DFT results

| Crystal | Space group | Method | Result |
|---|---|---|---|
| MnPtTeO$_6$ | P$\bar{3}$1c | r²SCAN+U | Mn spin moment magnitude (with SOC) 4.30 Bohr magnetons |
| K$_2$RaAm$_2$O$_7$ | I4/mmm | DFT (r2SCAN) | CBM effective mass 3.90 mₑ |
| K2NaCuF6 | Fm-3m | DFT (r2SCAN) | magnetic moment per atom 0.00 Bohr magnetons per atom |
| Sr$_3$In$_7$Ga$_4$ | C2/m | DFT (r2SCAN) | mean Sr Bader volume 20.5 Å^3; mean In Bader volume 28.1 Å^3; mean Ga Bader volume 25.4 Å^3 |